{"compound": "triclinic Zn4Si3GeN8", "space_group": "P1", "method": "LAK", "remark": "doubtful", "harmonic mean of the directional hole effective masses [mₑ]": 1.681}
{"compound": "orthorhombic BeSrF4", "space_group": "Pmmn", "method": "LDA", "remark": "doubtful", "harmonic mean of the directional hole effective masses [mₑ]": 4.370}
{"compound": "hexagonal Sc2InGaO6", "space_group": "P-6m2", "method": "PBEsol", "harmonic mean of the directional hole effective masses [mₑ]": 1.183}
{"compound": "monoclinic Ge6SeTe5", "space_group": "Cm", "system": "-1% (001) biaxial strain", "method": "r²SCAN", "harmonic mean of the directional hole effective masses [mₑ]": 0.196, "energy relative to the unstrained structure [meV/atom]": 1.033, "mean in-plane normal stress in the tension-positive convention [GPa]": -0.552}
{"compound": "tetragonal Cs2SiCl2F4", "space_group": "I4/mmm", "system": "-1% (110) biaxial strain", "method": "r²SCAN", "harmonic mean of the directional hole effective masses [mₑ]": 2.194, "energy relative to the unstrained structure [meV/atom]": 0.603, "mean in-plane normal stress in the tension-positive convention [GPa]": -0.229}
{"compound": "orthorhombic SrAl2HfO6", "space_group": "Imm2", "method": "PW91", "remark": "doubtful", "harmonic mean of the directional hole effective masses [mₑ]": 1.206}
{"compound": "BiSb5Te9", "system": "atomically thin sheet", "method": "PBE", "harmonic mean of the directional hole effective masses [mₑ]": 0.580}
{"compound": "rhombohedral Ag3PS3", "space_group": "R3c", "system": "at the lattice parameters of Ag3AsS3", "method": "r²SCAN", "harmonic mean of the directional hole effective masses [mₑ]": 0.600}